Compound; Symmetry; System; Method; Result; experimental value
Cu2Hg2SF6; Fd-3m; -; r2SCAN; "density 7.24 g/cm³; energy above competing phases 4 meV/atom; cohesive energy 3.02 eV/atom; states at Fermi level 0.29 per eV per atom"; -
ordered Hf₁.₅Zr₀.₅N; C2/m; -; r2SCAN; "density 11.54 g/cm³; energy above competing phases 10 meV/atom; cohesive energy 7.13 eV/atom; states at Fermi level 0.74 per eV per atom"; -
DyPt₂Si₂; P4/nmm; -; r2SCAN; "density 11.84 g/cm³; energy above competing phases -61 meV/atom; states at Fermi level 0.44 per eV per atom"; -
TiS₂; R-3m; -; r2SCAN+rVV10; "density 2.93 g/cm³; energy above competing phases 27 meV/atom; cohesive energy 5.18 eV/atom"; "TiS2 (C6, P-3m1): density 3.27 g/cm³; TiS2 (CdI2 type, P-3m1): cohesive energy 4.715 eV per atom"
ordered Mg₀.₂₅Zn₀.₇₅O; Cm; -; r2SCAN; "density 4.99 g/cm³; energy above competing phases 25 meV/atom; cohesive energy 4.11 eV/atom"; -
NaV₄O₉; Pc; -; r2SCAN+U; "density 3.67 g/cm³; energy above competing phases 48 meV/atom"; -
ScTeSe₂; Cmcm; -; r2SCAN+D4; "density 5.89 g/cm³; energy above competing phases 310 meV/atom; states at Fermi level 0.36 per eV per atom"; -
HfGeTe3; Pnma; -; r2SCAN+rVV10; "density 6.65 g/cm³; cohesive energy 4.23 eV/atom"; -
Mg₃PdCu; Cmcm; -; r2SCAN+rVV10; "density 4.84 g/cm³; energy above competing phases 37 meV/atom; cohesive energy 3.11 eV/atom; states at Fermi level 0.30 per eV per atom"; -
Sc₃₂IrSb₃₁; Im-3m; -; r2SCAN; "density 5.96 g/cm³; energy above competing phases 460 meV/atom; cohesive energy 4.02 eV/atom; states at Fermi level 0.80 per eV per atom"; -
Sc₂NbB₆; P6/mmm; -; r2SCAN; "density 4.75 g/cm³; energy above competing phases -8 meV/atom; cohesive energy 6.69 eV/atom; states at Fermi level 0.18 per eV per atom"; -
Y₂FeCrO₆; P2₁/c; -; r2SCAN+U; "density 5.70 g/cm³; energy above competing phases 6 meV/atom"; -
Nd₃Si₂S₈Br; C2/c; -; HSE06; "density 4.15 g/cm³; energy above competing phases -6 meV/atom"; density 4.261 g/cm³ (single crystal, calculated from the X-ray cell)
Mn₂V₃O₈; P6₃mc; -; r2SCAN; "density 4.72 g/cm³; energy above competing phases 32 meV/atom; cohesive energy 5.76 eV/atom"; -
Ti₂InN MAX phase; -; -; r2SCAN; "density 6.52 g/cm³; energy above competing phases -39 meV/atom; cohesive energy 5.35 eV/atom; states at Fermi level 0.54 per eV per atom"; density 6.54 g/cm³ (hexagonal, X-ray density)
Ag₈Hg₁₆In₇TcSe₃₂; P1; -; r2SCAN+rVV10; "density 6.98 g/cm³; energy above competing phases 67 meV/atom; cohesive energy 2.63 eV/atom; states at Fermi level 0.01 per eV per atom"; -
Ca2Pd2Al; C2/c; -; r2SCAN; "density 4.91 g/cm³; energy above competing phases -43 meV/atom; cohesive energy 3.98 eV/atom; states at Fermi level 0.29 per eV per atom"; -
Sc₂GeTe; R3m; without spin polarization; r2SCAN; "density 5.10 g/cm³; cohesive energy 4.66 eV/atom; states at Fermi level 0.158 per eV per atom"; -
Li4Mo3O8; C2; -; r2SCAN+U+rVV10; "density 4.62 g/cm³; energy above competing phases 72 meV/atom"; -
K₂HgSnTe₄; I-42m; -; r2SCAN; "density 5.36 g/cm³; energy above competing phases -15 meV/atom; cohesive energy 2.51 eV/atom"; -
U₂Pt₂Sn; P4₂/mnm; -; r2SCAN; "density 14.50 g/cm³; energy above competing phases -31 meV/atom; cohesive energy 5.94 eV/atom; states at Fermi level 0.77 per eV per atom"; -
Ba₃PdBi₂; Pnma; -; r2SCAN+rVV10; "density 6.95 g/cm³; energy above competing phases 4 meV/atom; cohesive energy 3.75 eV/atom"; -
Th4C2O; C2/m; -; r2SCAN; "density 11.11 g/cm³; energy above competing phases 73 meV/atom; cohesive energy 7.06 eV/atom; states at Fermi level 0.62 per eV per atom"; -
Sc₂HfN₃; Immm; -; r2SCAN; "density 7.53 g/cm³; energy above competing phases -3 meV/atom; cohesive energy 6.96 eV/atom; states at Fermi level 0.18 per eV per atom"; -